Formula	Space group	System	Theory	Remark	Result
Li2Cd2PSb	R3m	-	GGA-PBEsol	-	mean atomic volume 21.3 Å³/atom
TaIrCu4	F-43m	-	PET-OMat-S (machine-learned potential)	-	speed of sound (longitudinal, polycrystalline) 4.813 km s⁻¹; shear sound speed (polycrystalline) 2.513 km s⁻¹; elastic-constant Debye temperature T_D 357.3 K
V2WTa2	R-3m	-	GGA-PBEsol	-	basal-plane resistivity scaling figure of merit (ρ_0λ) 4.810 10⁻¹⁶ Ω m²; ρλ product along [001] 5.247 10⁻¹⁶ Ω m²; ν_VRH 0.380; speed of sound (longitudinal, polycrystalline) 4.609 km s⁻¹; shear sound speed (polycrystalline) 2.029 km s⁻¹; elastic-constant Debye temperature T_D 274.5 K
CdZn3Se2Te2	Cm	-	GLLB-SC	-	calculated bandgap energy 1.19 eV
SrCaN4	C2	-	HSE03	-	lowest ω_opt(Γ) (< 0 if imaginary) 131.0 cm⁻¹
Ag4Au2In	Cm	-	PET-OMAD-S (machine-learned potential)	-	mean atomic volume 17.3 Å³/atom
SrMgAu2Zn2	P-3m1	-	HISS	without LO-TO splitting	highest-frequency Γ mode without LO–TO splitting 220 cm⁻¹
LuBS3	C2/m	-	PET-OMAD-S (machine-learned potential)	-	shear modulus (VRH average) 43.54 GPa; Hill-averaged Young's modulus 107.4 GPa; ν_VRH 0.233; speed of sound (longitudinal, polycrystalline) 4.760 km s⁻¹; shear sound speed (polycrystalline) 2.808 km s⁻¹; elastic-constant Debye temperature T_D 360.6 K
VWNbC3	Imm2	-	OFR2	-	electronic DOS in a window of about ±0.2 eV centered on the Fermi energy 0.519 states/eV per atom
LiMgPtAs	F-43m	-	TM	-	enthalpy of formation -0.55 eV atom⁻¹
Nb2TaMo	C2/m	-	HSE	-	electronic DOS in a window of about ±0.2 eV centered on the Fermi energy 0.916 states/eV per atom; average Fermi velocity 6.227 10⁵ m/s
Na2TlInCl4	P2/m	-	revM06	-	calculated bandgap energy 4.66 eV
ZrTiPt	P4/nmm	-	MS1	-	electronic DOS in a window of about ±0.2 eV centered on the Fermi energy 0.583 states/eV per atom
Mg2Sc2Si2O	I4/mmm	-	r2SCAN-L	-	electronic DOS in a window of about ±0.2 eV centered on the Fermi energy 0.126 states/eV per atom
BaSr2CaTe4	P2/m	+0.5% biaxial strain in the (100) plane	r²SCAN	-	mean atomic volume 38.3 Å³/atom
CoCuPd8	Cmmm	at 9 GPa	PBEsol+DMFT	-	largest paramagnetic-state d-shell local moment at long times 1.908 Bohr magnetons; maximum equal-time d-shell moment 2.020 Bohr magnetons